clean α-Al2O3(0001), surface Al atom (bonded to 3 O, and to F of the adsorbate; 0.2 Å above the adsorbate-free surface's top heavy atom) beside intact adsorbed hexafluorobutadiene, θ = 0.73 nm⁻²; HSE06 ΔSCF on r²SCAN+rVV10 geometries (remark: its lab check passed, but had no case like this); Al 2p3/2 BE shift from the substrate signal: 0.41 eV